First-principles data

r²SCAN gives Ag substituting for Ru in YRuIrB2 (I-4m2) (1 in 5) an average DOS within approximately ±0.4 eV of the Fermi level of 0.304 states/eV per atom.

HSE03 predicts that ZrRh2Cu (Fm-3m) has an average DOS within approximately ±0.4 eV of the Fermi level of 0.487 states/eV per atom.

HISS gives TiNb3C2N2 (I4/mmm) an average DOS within approximately ±0.4 eV of the Fermi level of 0.312 states/eV per atom.

PBEsol gives a Cd atom occupying an Al lattice site (Cd_Al) (9-fold site) in Ti6Rh7Al16 (Fm-3m) (1 in every 16 substituted) an average DOS within approximately ±0.4 eV of the Fermi level of 0.608 states/eV per atom.

r²SCAN gives a Co atom occupying a Sn lattice site (Co_Sn) in A15 Ta3Sn (25% Co-doped) an average DOS within approximately ±0.4 eV of the Fermi level of 1.101 states/eV per atom.

HSE06 predicts that a neutral Sc-on-Pd antisite (Sc_Pd) (site 3 of 5) in ScPd14Ag (P4/mmm) (periodic cell with 32 atoms) has an average DOS within approximately ±0.4 eV of the Fermi level of 0.651 states/eV per atom.

GAM predicts that CrNi14Ga (P4/mmm) has an average DOS within approximately ±0.4 eV of the Fermi level of 1.394 states/eV per atom, a spin polarization ratio near the Fermi energy of -46.56 % and a largest single-site spin moment (m_max) of 2.608 μB.

optPBE-vdW gives Pb substituting for In in Pt7In (Fm-3m) (1 in 4) an average DOS within approximately ±0.4 eV of the Fermi level of 1.093 states/eV per atom.

r²SCAN gives a neutral vacancy on the Pd sublattice (V_Pd) in YPd4Sb2 (P4_2/mnm) (periodic cell with 28 atoms) an average DOS within approximately ±0.4 eV of the Fermi level of 0.498 states/eV per atom.

r²SCAN gives DyTl (Pm-3m) an average DOS within approximately ±0.4 eV of the Fermi level of 2.582 states/eV per atom, a spin polarization ratio near the Fermi energy of -76.69 % and a largest single-site spin moment (m_max) of 4.702 μB.

r²SCAN gives Y4BiAs2Se (P2/m) an average DOS within approximately ±0.4 eV of the Fermi level of 0.265 states/eV per atom.

MN15-L predicts that CuAl2-type Ta2Ni has an average DOS within approximately ±0.4 eV of the Fermi level of 0.879 states/eV per atom.